Computed values

Ru(cyclo[C(CHCH3)CHCHCHCHCH]) adsorbed on Ru(10-11) was studied in r2SCAN+rVV10//rev-vdW-DF2 (remark: the same calculation in rev-vdW-DF2 missed its lab check), where its formation energy with Ru(s), CH4(g) and H2(g) as reference states equals 6.45 eV.